Computed values

1. unimolecular decomposition of AsS2(g) to AsS(g) and S(g): r2SCAN-D4//ωB97X-D3(BJ) (remark: not checked against measurements) bond dissociation energy at 0 K 2.92 eV
2. HfZrO4 (Pc), F on O's site next to N on O's site, polar orthorhombic phase, Hf and Zr in alternate (001) planes, charge 0, on the O site with 2 Zr at 2.04 to 2.16 Å and 1 Hf at 2.13 Å and the O site with 2 Hf at 2.12 to 2.24 Å and 2 Zr at 2.15 to 2.26 Å, atom: N with 2 Zr at 2.10 to 2.20 Å, 2 Hf at 2.12 to 2.17 Å, 1 F at 2.53 Å and 4 O at 2.60 to 2.72 Å, part of the defect: r2SCAN meta-GGA ground-state q_Bader(N) -1.67 e
3. NbP (I4_1md), isolated [100] wire in vacuum, 0.61 nm in diameter,, 6 atoms per unit cell, composition Nb3P3: RPBE on rescaled r2SCAN geometries DOS at EF 0.692 states/(eV atom)
4. clean W(110), reaction CH3O3S* + H2 → MeSO3H + H* at a full inhibitor layer of methanesulfonic acid (bound by MeSO3H → CH3SO3* + ½ H2; 6.1 per nm²), surface cell area 1.48 nm²: RPBE//r2SCAN+rVV10 (remark: r2SCAN+rVV10 missed its lab check on layers' densities and losses; a higher saddle may lie on the way) transition-state energy relative to the adsorbed state 0.96 eV, transition-state energy relative to the separated reactants 0.97 eV
5. gaseous Te(NHMe)2, name: bis(methylamido)tellurium: PBE0-D3(BJ)//ωB97X-D3(BJ) (remark: not checked against measurements) ionization energy without geometry relaxation 7.99 eV, adiabatic ionization potential 7.27 eV, EA_ad 0.31 eV, vertical detachment energy of the anion 1.52 eV
6. reaction Ti(N(CH3)2)Cl* → TiCl* + N(CH3)2* on Al-terminated Al3Ti(110): harmonic transition-state theory on optB88-vdW//rev-vdW-DF2 (remark: the same calculation in rev-vdW-DF2 missed its lab check on barriers; the program warned about an electronic state) log10 of the forward rate constant in s⁻¹ at 200 °C 2.3, log10 of the forward rate constant in s⁻¹ at 300 °C 4.1, log10 of the forward rate constant in s⁻¹ at 400 °C 5.3, lg(k_rev/s⁻¹) at 300 °C, site-normalised, unit coverages 8.3
7. InN (P6_3mc), 1/3[-12-10](10-10) slip, interplanar spacing at the slip plane 2.03 Å, 2% biaxial tensile strain in the slip plane: PBEsol on r2SCAN geometries (remark: not checked against measurements) unstable stacking fault energy γ_usf with relaxation only normal to the slip plane 1557 mJ/m²
8. gas-phase dissociative electron attachment e⁻ + GeH2(OMe2) → GeH2⁻ + Me2O: r2SCAN-D4//ωB97X-D3(BJ) (remark: not checked against measurements) thermochemical reaction threshold ΔE(0 K) -0.53 eV
9. clean Cu(111), reaction Hf(OtBu)4 → C16H35HfO4* + H* (by C-H scission; Hf(OtBu)4 = tetrakis(tert-butoxo)hafnium) at a full inhibitor layer of pyridine (bound by pyridine → C5H4N* + ½ H2; 4.7 per nm²), surface cell area 1.48 nm²: r2SCAN+rVV10 (remark: the inhibitors move aside, over an unknown barrier) reacting C···H separation at the transition state 1.90 Å, reacting H···Cu separation at the transition state 1.59 Å, reacting C···Cu separation at the transition state 2.22 Å
10. gas-phase ion-pair formation e⁻ + Mo(CO)5(CNMe) → Mo(CO)4(CNMe)⁻ + CO⁺ + e⁻, CNMe: methyl isocyanide: PBE0-D3(BJ)//ωB97X-D3(BJ) (remark: not checked against measurements) thermochemical reaction threshold ΔE(0 K) 14.21 eV
11. amorphous Ga-Zn oxide (Ga:Zn = 5:1), O atom (neighbours Ga at 1.87 Å (which has 5 O), Zn at 1.87 Å (4 O), Ga at 1.88 Å (3 O); 3.17 Å from the defect) at an O vacancy (charge +1; the missing O was bonded to 3 Ga; nearest metals Ga at 2.0 Å, Ga at 2.4 Å, Ga at 2.5 Å, Ga at 3.1 Å and Zn at 3.5 Å): HSE06 on r2SCAN geometries (remark: a learned potential made the glass; this form is never the stable one in HSE06) s-channel spin population in the atom's projector augmented-wave sphere 0.007 electrons, on-site p spin magnetisation within the PAW radius 0.066 electrons
12. polar orthorhombic (Pca21) ZrO2 with Ti on 12.5% of the cation sites, (111)-oriented film at -2% biaxial strain, single Zr28Ti4O64 special quasirandom structure: r2SCAN+rVV10 Z*(Ti), mean 5.27 e, Z*(Zr), mean 5.42 e, Z*(O), mean -2.70 e
13. densified vitreous SiO2, one CH4 molecule, in the ring of 8 Si and 8 O forming one cell's limiting constriction, whose centre lies 1.65 Å from the nearest atom of the undistorted network, shortest contact 1.94 Å for H···O: r2SCAN+rVV10 (remark: the glass is a bond-switching model) jump distance 6.6 Å, largest net atomic displacement in the glass network on barrier crossing 0.6 Å, migration energy Em for that individual jump from its shallower side, computed with coarser settings 1.16 eV, barrier height of that single hop above the lower of its two minima, at coarser numerical settings 2.65 eV
14. amorphous oxide with a metal composition of In:Ga:Zn = 4:1:1, In atom (bonded to 5 O; 3.21 Å from the defect) at an O vacancy holding two H (charge +2; as one H on metal and a hydroxyl; the missing O was bonded to 2 In, 1 Ga and 1 Zn; nearest metals In at 1.6 Å, Ga at 2.4 Å, In at 2.5 Å, Zn at 2.8 Å and In at 3.7 Å): r2SCAN meta-GGA (remark: not checked against measurements; a learned potential made the glass; without the cell's charged background, about 0.2 eV higher per unit of positive charge; with the core hole its sign may differ) initial-state contribution to the In 1s binding energy shift from the average over In atoms in the defect-free film 0.65 eV, initial-state chemical shift of the In 1s XPS binding energy from the same atom's defect-free value 0.46 eV
15. MoP (P-6m2), unsupported (10-10) film with a thickness of 0.84 nm, made, 6-atomic-layer slab with inequivalent surfaces, ordered H overlayer adsorbed on the P-terminated top at a coverage of 9.7 atoms nm⁻², current in the [0001] direction at 300 K: PBEsol on rescaled r2SCAN geometries (remark: not checked against measurements) width-normalised ballistic conductance for a chemical potential shift of -0.2 eV 6.96 G₀/nm, width-normalised ballistic conductance for a chemical potential shift of -0.1 eV 8.11 G₀/nm, width-normalised ballistic conductance for a chemical potential shift of +0.1 eV 7.29 G₀/nm, width-normalised ballistic conductance for a chemical potential shift of +0.2 eV 6.12 G₀/nm
16. amorphous hydrogenated carbon (a-C:H) containing 36 at.% hydrogen (C96H54 model), one NH3 molecule, bottleneck of one simulation box, all-C ring of size 27, nearest atom of the unperturbed glass 1.45 Å from the center, minimum guest–host separation r(H···H) = 1.68 Å: transition-state theory on r2SCAN+rVV10 (remark: not checked against measurements; the glass is a bond-switching model; may hold only below about 10^4 Pa; for the intact gas, which may also react with the glass; uncertain by an order of magnitude or more; a real film may be far more permeable) base-10 logarithm of the gas permeability of that cell in mol/(m·s·Pa) at 25 °C in the dilute limit -43.0
17. amorphous oxide with a metal composition of In:Ga:Zn = 1:3:6, In atom (neighbours O at 2.09, 2.19, 2.21, 2.26, 2.32 and 2.34 Å; nearest metal Zn at 3.00 Å; 5.55 Å from the defect) at an O vacancy (charge +1; the missing O was bonded to 1 In, 1 Ga and 1 Zn; nearest metals In at 2.1 Å, Ga at 2.2 Å, Zn at 2.4 Å, Zn at 3.2 Å and Ga at 3.2 Å): HSE06 on r2SCAN geometries (remark: not checked against measurements; a learned potential made the glass; it may ionize in a larger cell; this method's Ga and In couplings were 30 to 70% too small in two measured radicals; the isotropic part lacks core polarization; this form is never the stable one in HSE06) isotropic part of the ¹¹⁵In hyperfine tensor 201 MHz, ¹¹⁵In HFCC (smallest-magnitude principal component) 197 MHz, ¹¹⁵In hyperfine interaction along the principal axis of second-strongest coupling 197 MHz, principal value of A(¹¹⁵In) with the largest magnitude 210 MHz
18. reaction between surface-bound H2 and F that leaves HF and H adsorbed on a PtSi(011) surface terminated by silicon (axis lengths b < a < c): harmonic transition-state theory on optB88-vdW//rev-vdW-DF2 (remark: the same calculation in rev-vdW-DF2 missed its lab check on barriers) log10 of the forward rate coefficient in s⁻¹ per surface site at 200 °C, for unit coverages of the reactants -8.5, log10 of the forward rate coefficient in s⁻¹ per surface site at 300 °C, for unit coverages of the reactants -5.4, log10 of the forward rate coefficient in s⁻¹ per surface site at 400 °C, for unit coverages of the reactants -3.2, lg(k_rev/s⁻¹) at 300 °C, site-normalised, unit coverages 5.8
19. gaseous InH(NH2)⁻, singlet, anion of: amidohydridoindium: ωB97X-D3(BJ) (remark: a structure keeps a stray imaginary mode) central atom–ligand distance d(In–H) 1.896 Å, In–N separation 2.135 Å, θ_H-In-N 92 degrees
20. rutile (TiO2), W atom occupying a Ti lattice site (WTi): DD-RSH-CAM spectral width of the emission at T = 300 K (h⁺ capture, initial q = +1) 0.76 eV
21. Al2La (Fd-3m), off-center Al on La's site: RPBE + defect scattering theory (remark: not checked against measurements) dρ_0/dc (c → 0) 38.1 μΩ cm per at.%
22. clean C54-TiSi2(001), Pt atom (in C3H9Pt; bonded to 3 C, and to 2 Si and Ti of the surface) of reacted Pt(MeCp)Me3 (split into C3H9Pt (on Si and Ti) and C6H7 (on Ti)), at a coverage of 0.64/nm²: r2SCAN on r2SCAN+rVV10 geometries (remark: the thin slab distorts; the surface is metastable, as it has a lower form; other products may be lower) ground-state partial charge on Pt from Bader analysis -0.48 e, Pt Bader charge (core-hole state, incl. hole charge) -0.37 e, adsorbate's uptake of Bader electrons in response to core ionisation (overstates the charge transfer) 0.76
23. SiH4 adsorbed on amorphous Al2O3 with 7.2 OH per nm², coverage 0.90 per nm², intact: r2SCAN+rVV10 (remark: not checked against measurements; one small patch, and a learned potential made the glass; the surface is metastable, as it has a lower form; a bond of the surface opens) adsorption energy E_ads (negative = exothermic) -0.46 eV
24. an isolated pair of neutral Ne and Fe atoms, lowest electronic state found, relative to the separate atoms: scalar-relativistic PBE0 (remark: not checked against measurements) interatomic potential energy U(r) at r = 2.8 Å 0.108 eV
25. protolysis reaction Al(CH3)3(g) + HN(CH3)2(g) → Al(N(CH3)2)(CH3)2(g) + CH4(g): transition-state theory with Eckart tunneling on PW6B95-D3(BJ)//ωB97X-D3(BJ) (remark: the same calculation in ωB97M-V missed its lab check on rates) log10 of the bimolecular rate constant in cm³/(molecule·s) at 100 °C (high-pressure limit) -16.3, log10 of the bimolecular rate constant in cm³/(molecule·s) at 200 °C (high-pressure limit) -15.9, log10 of the bimolecular rate constant in cm³/(molecule·s) at 300 °C (high-pressure limit) -15.6, log10 of the bimolecular rate constant in cm³/(molecule·s) at 400 °C (high-pressure limit) -15.4
26. zinc-blende SiC, Ar interstitial (Ar_i), atoms exchanged with reservoirs of the pure elements: rev-vdW-DF2 with HSE06 band edges (remark: a lower state may be missing; not checked against measurements) defect formation energy E^f for a mid-gap Fermi level 13.20 eV, favoured charge state with the Fermi energy at the middle of the band gap 2 e
27. the reaction O2* → 2 O* on Mo/Si-terminated tetragonal MoSi2(110): harmonic transition-state theory on RPBE//rev-vdW-DF2 (remark: it probably has a faster way to split; the saddle is mainly another motion than the bond's breaking) log10 of the forward rate constant in s⁻¹ at 200 °C 11.1, log10 of the forward rate constant in s⁻¹ at 300 °C 11.4, log10 of the forward rate constant in s⁻¹ at 400 °C 11.6, lg(k_rev/s⁻¹) at 300 °C, site-normalised, unit coverages -22.4, log10 γ at 300 °C, γ = reaction probability per gas-surface collision 0.0
28. attack of OH⁻ on Si(OH)3-CH2CH2SiH3 (a cluster representing SiC or SiCO) with Si–C cleavage in water, associative pathway, 3 additional explicit waters, etchant concentration 1 mol/L: PBE0-D3(BJ)/SMD//B3LYP-D4 (remark: this method missed its lab check) reactant-complex free energy at 25 °C, referenced to the free reactants -14.7 kJ mol⁻¹, activation free energy from the separated reactants to the first transition state (Si–O bond formation) at 25 °C 58.6 kJ mol⁻¹, ΔG of the adduct intermediate with respect to the separate reactants at 25 °C 37.0 kJ mol⁻¹, ΔG(isolated reactants → transition state 2) for Si–C cleavage accompanied by H transfer at 25 °C 131.7 kJ mol⁻¹, ΔGPC relative to isolated reactants (T = 25 °C) -98.3 kJ mol⁻¹
29. amorphous Si4O5N2 network, reaction Si-O + H2O → Si-OH + H-O of one molecule with one Si-O bond, one representative site, d(Si–O) = 1.62 Å, ∠Si–O–Si = 124°, attacked Si bound to 3 O + 1 N, leaving O to 2 Si: r2SCAN+rVV10 (remark: a learned potential made the glass; the attacked bond doesn't fully break) zero-point contribution to the energy of reaction (referenced to the isolated molecule and pristine glass) 0.12 eV
30. isolated neutral P–K atom pair, ΔE = E_pair − ΣE_atom, lowest electronic state identified: scalar-relativistic MP2 (remark: not checked against measurements) interatomic potential energy U(r) at r = 2 Å 2.184 eV, interatomic potential energy U(r) at r = 2.2 Å 0.792 eV, interatomic potential energy U(r) at r = 2.4 Å -0.132 eV, interatomic potential energy U(r) at r = 2.6 Å -0.614 eV
31. dissociation of adsorbed CO2 into adsorbed CO and O on Ni/Si-terminated NiSi(010) (b < a < c setting): optB88-vdW//rev-vdW-DF2 (remark: not checked against measurements) reaction energy with each species adsorbed separately -0.74 eV
32. clean Ru(0001), ordered monolayer of the thiol C7H8S (R-SH → RS* + ½ H2, R = benzyl), areal density 3.97 nm⁻², 2-molecule supercell: rev-vdW-DF2 (remark: this kind of calculation missed its lab check) ML thickness (top atom of uncoated substrate to top atom of film, leaving out H) 6.4 Å